First-principles data

formula; space group; case; functional; remark; result
cubic AuNi2; Fd-3m; -; PBEsol+SOC; -; density of states N(E) averaged over approximately EF ± 0.2 eV 1.035 states/eV per atom
orthorhombic VW2B4; Immm; -; LDA; -; density of states N(E) averaged over approximately EF ± 0.2 eV 0.397 states/eV per atom
hexagonal InTi2C; P63/mmc; uniaxial strain ε = -0.75% along [0001]; LDA (VWN); -; density of states N(E) averaged over approximately EF ± 0.2 eV 0.319 states/eV per atom
TiSnS3Se; Pm; at 4 GPa; HSEsol; -; density of states N(E) averaged over approximately EF ± 0.2 eV 0.121 states/eV per atom
hexagonal Al3Nb2Hf2; P6/mmm; same cell size and shape as Hf2Zr2Al3; mBEEF; -; density of states N(E) averaged over approximately EF ± 0.2 eV 0.748 states/eV per atom
tetragonal NiPt2Ti; P4/mmm; same cell size and shape as ZrPt2Ni; r2SCAN; -; "density of states N(E) averaged over approximately EF ± 0.2 eV 0.391 states/eV per atom; mean magnitude of the group velocity on the Fermi surface 2.386 10⁵ m/s; highest spin moment of any atom 0.000 μB"
orthorhombic NiIrLa; Imma; -; BLYP; -; density of states N(E) averaged over approximately EF ± 0.2 eV 0.681 states/eV per atom
In3Te4; R-3m; -0.75% uniaxial strain along [1-100]; rVV10; -; "density of states N(E) averaged over approximately EF ± 0.2 eV 0.274 states/eV per atom; E_strain 0.263 meV/atom; σ (uniaxial, tension positive) -0.359 GPa"
rhombohedral Pd2BaGe; R-3m; -; WC; -; density of states N(E) averaged over approximately EF ± 0.2 eV 0.606 states/eV per atom
trigonal AlInNSb; P3m1; -; r2SCAN+SOC; doubtful; density of states N(E) averaged over approximately EF ± 0.2 eV 0.148 states/eV per atom
tetragonal La2CuN2; I4/mmm; -; optB86b-vdW; -; density of states N(E) averaged over approximately EF ± 0.2 eV 0.371 states/eV per atom
tetragonal InAu3; I4/mmm; -; optB88-vdW; -; density of states N(E) averaged over approximately EF ± 0.2 eV 0.332 states/eV per atom
VNb4N5; P-6m2; -; PBEsol; -; "density of states N(E) averaged over approximately EF ± 0.2 eV 0.145 states/eV per atom; GH 226.7 GPa; E_VRH 555.5 GPa; stiffness matrix element C11 597.7 GPa; stiffness matrix element C12 217.6 GPa; stiffness matrix element C13 149.3 GPa"
orthorhombic Cu2GeSe3; -; ε_biax = -0.5% in the (001) plane; r2SCAN+D3(BJ); -; density of states N(E) averaged over approximately EF ± 0.2 eV 0.122 states/eV per atom
trigonal HgNaCsF6; P3m1; -; r2SCAN+rVV10; doubtful: the average over energy may be far from the value at the Fermi level itself, and can even change the other way; density of states N(E) averaged over approximately EF ± 0.2 eV 0.905 states/eV per atom
SrMgZn2Ge2; P-3m1; -; r2SCAN; -; density of states N(E) averaged over approximately EF ± 0.2 eV 0.118 states/eV per atom
CaCu4P2; R-3m; -; HISS; -; density of states N(E) averaged over approximately EF ± 0.2 eV 0.078 states/eV per atom
tetragonal Ni2HfSi2; I4/mmm; uniaxial strain ε = -1% along [001]; HSE06; -; "density of states N(E) averaged over approximately EF ± 0.2 eV 0.332 states/eV per atom; E_strain 0.618 meV/atom; σ (uniaxial, tension positive) -1.635 GPa"
orthorhombic Nb2Hf2N3; Imm2; same cell size and shape as Hf2W2N3; HSE06; -; density of states N(E) averaged over approximately EF ± 0.2 eV 0.302 states/eV per atom
VPd; Pmma; +0.75% uniaxial strain along [100]; LDA; -; "density of states N(E) averaged over approximately EF ± 0.2 eV 1.237 states/eV per atom; mean magnitude of the group velocity on the Fermi surface 2.734 10⁵ m/s"
monoclinic Ca2O5I; C2; -; vdW-DF3-opt1; -; density of states N(E) averaged over approximately EF ± 0.2 eV 0.305 states/eV per atom
Nb2Mn; I4/mmm; -; r2SCAN; -; "density of states N(E) averaged over approximately EF ± 0.2 eV 0.479 states/eV per atom; mean magnitude of the group velocity on the Fermi surface 5.914 10⁵ m/s"
hexagonal CoB; P63/mmc; same cell size and shape as IrB; r2SCAN+SOC; doubtful: the run may have ended in a false, metastable or unconverged electronic or spin state; "density of states N(E) averaged over approximately EF ± 0.2 eV 0.878 states/eV per atom; highest spin moment of any atom 1.059 μB"
LaSrMg4; F-43m; -; mBEEF; -; density of states N(E) averaged over approximately EF ± 0.2 eV 0.673 states/eV per atom